We ran HSE06 hybrid DFT on Co on Zr's site in HfZrO4 (Cmmm) (with the pure elements as reservoirs) (remark: a hybrid suits this metal reservoir poorly; not checked against measurements) and found that its formation energy (EF = Eg/2) is 6.88 eV, its energetically most favorable charge state, Fermi level halfway between VBM and CBM is -2 e, its formation energy at the VBM for charge state 0 is 9.71 eV, its formation energy at the VBM for charge state -1 is 10.31 eV and its formation energy at the VBM for charge state -2 is 12.20 eV.
When the copper interstitial in zincblende InSb (F-43m) (with the pure elements as reservoirs) is calculated with r2SCAN+rVV10 with HSE06 band edges (remark: an unsure finite-size correction; a lower state may be missing; not checked against measurements), the formation energy (EF = Eg/2) is 0.99 eV and the energetically most favorable charge state, Fermi level halfway between VBM and CBM is 1 e.
We ran HSE06 hybrid DFT on platinum substituting for carbon in 4H-SiC (on the 2a site with 4 Si neighbours at a mean 1.89 Å, with the pure elements as reservoirs) (remark: a hybrid suits this metal reservoir poorly; not checked against measurements) and found that its formation energy (EF = Eg/2) is 3.94 eV, its energetically most favorable charge state, Fermi level halfway between VBM and CBM is 2 e, its formation energy at the VBM for charge state +2 is 0.80 eV, its formation energy at the VBM for charge state +1 is 2.83 eV, its formation energy at the VBM for charge state 0 is 5.07 eV and its formation energy at the VBM for charge state -1 is 8.19 eV.
When barium substituting for silicon in beta-Si3N4 (P63/m) (with the pure elements as reservoirs) is calculated with rev-vdW-DF2 with HSE06 band edges (remark: not converged with the cell's size; not checked against measurements), the formation energy (EF = Eg/2) is 5.34 eV and the energetically most favorable charge state, Fermi level halfway between VBM and CBM is -2 e.
We ran r2SCAN+rVV10 with HSE06 band edges on nickel substituting for germanium in α-GeSe (with the pure elements as reservoirs) (remark: not checked against measurements) and found that its formation energy (EF = Eg/2) is 0.67 eV and its energetically most favorable charge state, Fermi level halfway between VBM and CBM is -1 e.
When molybdenum substituting for zinc in wurtzite ZnO (P63mc) (with the pure elements as reservoirs) is calculated with r2SCAN with HSE06 band edges (remark: an unsure finite-size correction; not checked against measurements), the formation energy (EF = Eg/2) is -0.30 eV and the energetically most favorable charge state, Fermi level halfway between VBM and CBM is 3 e.
We ran r2SCAN with HSE06 band edges on strontium substituting for tin in inverse spinel SnZn2O4 (P4122) (with the pure elements as reservoirs) (remark: not checked against measurements) and found that its formation energy (EF = Eg/2) is 2.44 eV and its energetically most favorable charge state, Fermi level halfway between VBM and CBM is -2 e.
We ran rev-vdW-DF2 with HSE06 band edges on boron substituting for selenium in zincblende ZnSe (F-43m) (with the pure elements as reservoirs) (remark: not checked against measurements) and found that its formation energy (EF = Eg/2) is 5.27 eV and its energetically most favorable charge state, Fermi level halfway between VBM and CBM is -1 e.